First-principles data

- low-density amorphous structure of InGaZnO₄ at 5.53 grams per cubic centimetre, metal with a share of the trapped electrons at an O vacancy holding one H (charge -1; with two electrons trapped on metals): HSE06 on r2SCAN geometries (remark: such values missed their lab check, which had only other elements; a learned potential made the glass; some sites may ionize in a larger cell; some sites aren't minima in HSE06; some sites include a lasting rearrangement of the glass; most sites are probably less stable than at charge +1) average absolute quadrupolar coupling constant C_Q of In-115, 3 sites bonded to 4 O and 1 H 285 MHz
- amorphous ternary oxide containing indium and zinc in a mole ratio of 2 to 1, metal with a share of the trapped electrons at interstitial H (charge -1; with two electrons trapped on metals): r2SCAN meta-GGA (remark: such values missed their lab check, which had only other elements; a learned potential made the glass; most sites may ionize in a larger cell; some sites aren't minima in HSE06; most sites include a lasting rearrangement of the glass; most sites are probably less stable than at charge +1) mean abs(C_Q) of ¹¹⁵In bonded to 5 O (7 sites) 164 MHz